formula, symmetry, case, method, remark, result
WMoGe2Si2, Amm2, "neutral Mo vacancy (V_Mo), 36 atoms per supercell, pure elements as reference", r2SCAN+SOC, doubtful: it includes the strain energy of another functional's geometry, E_form 2.87 eV
Mg2Pd5Al, Pbam, -, r2SCAN, -, volume per atom 14.9 Å³/atom
VNi4Al, C2/m, -, r2SCAN+rVV10, -, calculated electronic band gap 0.00 eV
La2Ru2Zn, C2/m, "neutral interstitial Zn (Zn_i), 30 atoms per supercell, pure elements as reference", r2SCAN, -, E_form 1.33 eV
Al5P4Sb, Cm, "(010) surface, 7.9 Å film", r2SCAN+SOC, doubtful: it includes the strain energy of another functional's geometry, surface energy γ 0.87 J/m2
W3SnS7Se, P3m1, "As substituting for S (site 7 of 7), 1 in 21", HISS, -, "near-Fermi-level density of states (DOS, window half-width ≈ 0.4 eV) 0.096 states/eV per atom"
Sc4Rh5In, P4/mmm, "(110) surface, 4.5 Å film", r2SCAN, doubtful, work function 4.08 eV
Ca3Pd2Au, P4/mmm, "(110) surface, 9.9 Å thin film", HSE06, doubtful, "near-Fermi-level density of states (DOS, window half-width ≈ 0.2 eV) 0.246 states/eV per atom"
RuNi6Zn, P4/mmm, "neutral Zn vacancy (V_Zn), 32 atoms per supercell, pure elements as reference", r2SCAN, "doubtful: the cells may be in different spin or electronic states, so their differences needn't come from the stated change", E_form 0.55 eV
Hf2SnS5Se, Cm, "sheet, 2 layers", r2SCAN+D3(BJ), doubtful, electron affinity 5.55 eV
Hf2ZrPt2Se10, Cm, -, HSE06+D3, -, volume per atom 24.5 Å³/atom
HfZrNb2Sn2, I4mm, "substitutional Ga on the Sn site (Ga_Sn) (next to 4 Hf, 4 Nb and 1 Zr), 1 out of 10", r2SCAN, -, unit cell dimension a 4.026 Å; lattice constant c 15.41 Å; average nearest-neighbor distance at the 9-coordinate dopant site 2.815 Å; volumetric strain based on volume per atom -1.164 %
SnGeSSe, P21/m, -, r2SCAN+rVV10, -, unit cell dimension a 4.444 Å; b lattice parameter 3.898 Å; lattice constant c 11.21 Å; mass density 5.171 g/cc; average nearest-neighbour interatomic distance 2.522 Å; lattice angle β of the conventional cell 90.66 deg
PdAg8, I4/mmm, -, MACE-MPA-0 (machine-learned potential), -, ΔH_f -0.03 eV per atom
BiTe2, C2/m, -, HSE06+D3(BJ), -, calculated minimum vertical band gap 0.727 eV; harmonic mean of the directional hole effective masses 0.161 m₀
Sn6S2SeTe3, C2/m, "(010) surface, 6.4 Å thin film", HISS, doubtful: it includes the strain energy of another functional's geometry, surface energy γ 0.46 J/m2
YNi4Ga6, P-6m2, "neutral Ni vacancy (V_Ni) (9-fold site), 33 atoms per supercell, pure elements as reference", r2SCAN+rVV10, -, E_form 0.81 eV
WZn6, Fm-3m, "substitutional Mo on the W site (Mo_W), 1 out of 4", r2SCAN-L, -, "near-Fermi-level density of states (DOS, window half-width ≈ 0.4 eV) 0.552 states/eV per atom"
CaGeSeO6, P312, -, LDA, doubtful: it includes the strain energy of another functional's geometry, ΔH_f -1.75 eV per atom
RbK2OsO4, I-4m2, "(100) surface, 12.7 Å thin film", r2SCAN+rVV10, -, valence band maximum below the vacuum level 3.57 eV
InGa4P4As, Cm, -, SCAN+rVV10, doubtful: it includes the strain energy of another functional's geometry, ΔH_f -0.39 eV per atom
PbTe2, Pnnm, "(001) surface, 11.8 Å film", rev-vdW-DF2, -, valence band maximum below the vacuum level 4.48 eV
AgP2VS6, -, "substitutional Mg on the P site (Mg_P) in a sheet, 1 out of 4", PET-OMat-S (machine-learned potential), not the ground state, substitutional energy 0.27 eV
Sn2GeSeTe2, P3m1, "neutral Se vacancy (V_Se) (next to 3 Ge and 3 Sn), calculated in a cell of 48 atoms", HSE06, -, calculated max. energy gap near E_F 0.314 eV; calculated HOMO-LUMO gap 0.096 eV